LaYAg2Sb4 [P4mm] by r²SCAN+rVV10 => E_form -0.79 eV per atom
monoclinic K₄SiO₄ [P2₁/c] by r²SCAN => E_form -2.21 eV per atom
monoclinic C₆H₈O₂ [C2/m] by r²SCAN+rVV10 => E_form -0.21 eV per atom
LaAg2GeSi [I4mm] by r²SCAN => E_form -0.50 eV per atom
tetragonal NiLa₂CaSr [P4/mmm] by r²SCAN => E_form -0.05 eV per atom
Ba8PtAgAu2 [P2/m] by r²SCAN => E_form -0.50 eV per atom
Ni3AsS [Pmc21] by r²SCAN => E_form -0.32 eV per atom
rhombohedral ScTm₃Na₄Te₈ [R3̄m] by r²SCAN+rVV10 => E_form -1.51 eV per atom
triclinic PuKGe₂Br₈ [P1̄] by r²SCAN+rVV10 => E_form -1.21 eV per atom
orthorhombic CoZrH₃ [Cmcm] by r²SCAN => E_form -0.44 eV per atom
V3OF11 [P1] by r²SCAN+U+rVV10 => E_form -2.87 eV per atom
monoclinic InRu₆Ta₅ [P2/m] by r²SCAN => E_form -0.37 eV per atom
orthorhombic PdNb₆Ta₅ [Immm] by r²SCAN => E_form -0.05 eV per atom
rhombohedral In₂MgPbBr₆ [R3] by r²SCAN+rVV10 => E_form -1.06 eV per atom
Ir2ZrIn [I4/mmm] by r²SCAN => E_form -0.73 eV per atom
tetragonal SnPd₄Ca₂Ge₃ [P4̄m2] by r²SCAN => E_form -0.69 eV per atom
Y2Ag7Al3 [P2/m] by r²SCAN => E_form -0.27 eV per atom
CsKNa2Se2 [P4mm] by r²SCAN+rVV10 => E_form -1.30 eV per atom
monoclinic Zn₂RuSc₈ [C2/m] by r²SCAN => E_form -0.29 eV per atom
monoclinic RuMg₅ [C2/m] by r²SCAN => E_form 0.00 eV per atom
RbCeTiS4 [P21/m] by r²SCAN+rVV10 => E_form -1.87 eV per atom
monoclinic ZrScCa₂O₆ [P2₁/c] by r²SCAN => E_form -3.30 eV per atom
monoclinic Mg₇Am₆H₂₆ [C2/m] by r²SCAN => E_form -0.40 eV per atom
monoclinic TiZrCa₂N₄ [P2/m] by r²SCAN => E_form -1.66 eV per atom